First-principles data

Q: What does r²SCAN give for BaCo2Ga3 (space group Cmcm)?
A: The magnetization M is 0.00 μ_B/atom.

Q: What does r²SCAN give for V2Pd3Au2 (space group P-1)?
A: The magnetization M is 0.00 μ_B/atom.

Task: estimate the r²SCAN result for Bi4CrS7 (space group C2/m).
Answer: magnetization M 0.33 μ_B/atom

Task: estimate the r2SCAN+U result for NiGa(BO3)2 (space group P-1).
Answer: magnetization M 0.00 μ_B/atom

Task: estimate the r2SCAN+U result for Sr4CrTa3O12 (space group Im-3m).
Answer: magnetization M 0.05 μ_B/atom

Q: What does r²SCAN give for Fe6CoNi (space group R-3m)?
A: The magnetization M is 2.38 μ_B/atom.

Q: What does r2SCAN+U give for K2MnBr2F2 (space group I4/mmm)?
A: The magnetization M is 0.00 μ_B/atom.

Task: estimate the r²SCAN result for RhPtAu2 (space group P4mm).
Answer: magnetization M 0.00 μ_B/atom

Task: estimate the r²SCAN result for Ag2Cu3Cl8 (space group P-1).
Answer: magnetization M 0.00 μ_B/atom

Q: What does r2SCAN+U give for PbMn2O6 (space group P-31m)?
A: The magnetization M is 0.00 μ_B/atom.

Q: What does r²SCAN give for Fe3Ni (space group Immm)?
A: The magnetization M is 2.31 μ_B/atom.

Q: What does r²SCAN give for Co2IrAl4 (space group R-3m)?
A: The magnetization M is 0.00 μ_B/atom.

Q: What does r2SCAN+rVV10 give for KCr2Se4 (space group P2/m)?
A: The magnetization M is 0.76 μ_B/atom.

Task: estimate the r²SCAN result for AgCd2WO6 (space group C2/m).
Answer: magnetization M 0.00 μ_B/atom

Q: What does r²SCAN give for RbCr3S3 (space group P63/m)?
A: The magnetization M is 0.00 μ_B/atom.

Q: What does r2SCAN+U give for SrCa7Mn6Al2O20 (space group P1)?
A: The magnetization M is 0.22 μ_B/atom.

Task: estimate the r²SCAN result for V3Co4Zn (space group P4/mmm).
Answer: magnetization M 0.62 μ_B/atom

Task: estimate the r²SCAN result for La5Co2Au (space group I4/mcm).
Answer: magnetization M 0.00 μ_B/atom

Task: estimate the r2SCAN+U result for BaFeSi4O10 (space group P4/nmm).
Answer: magnetization M 0.25 μ_B/atom

Q: What does r2SCAN+rVV10 give for RbFeCrTe3 (space group P21/m)?
A: The magnetization M is 0.14 μ_B/atom.

Task: estimate the r²SCAN result for MnGaAm3S7 (space group P63).
Answer: magnetization M 1.50 μ_B/atom

Task: estimate the r²SCAN result for Rb3AgPu2O9 (space group P-3m1).
Answer: magnetization M 0.00 μ_B/atom

Q: What does r2SCAN+U give for Li6NiBr8 (space group Fm-3m)?
A: The magnetization M is 0.00 μ_B/atom.

Q: What does r²SCAN give for Pd7Zn (space group Fm-3m)?
A: The magnetization M is 0.14 μ_B/atom.

Task: estimate the r²SCAN result for U2CoC2H (space group Immm).
Answer: magnetization M 0.40 μ_B/atom

Q: What does r²SCAN give for Na3CdIn2O6 (space group C2/m)?
A: The magnetization M is 0.08 μ_B/atom.

Task: estimate the r2SCAN+U result for NaTlPuBr6 (space group P-31c).
Answer: magnetization M 0.44 μ_B/atom

Task: estimate the r²SCAN result for La3Fe2Sn4 (space group C2/m).
Answer: magnetization M 0.00 μ_B/atom

Q: What does r²SCAN give for Na2Sr3PuO6 (space group C2/m)?
A: The magnetization M is 0.00 μ_B/atom.

Q: What does r2SCAN+U give for Sc2V2O7 (space group P-1)?
A: The magnetization M is 0.18 μ_B/atom.

Q: What does r²SCAN give for Rh2CrSn (space group P4/mmm)?
A: The magnetization M is 0.00 μ_B/atom.

Q: What does r²SCAN give for Gd3CuSnS7 (space group P63)?
A: The magnetization M is 0.58 μ_B/atom.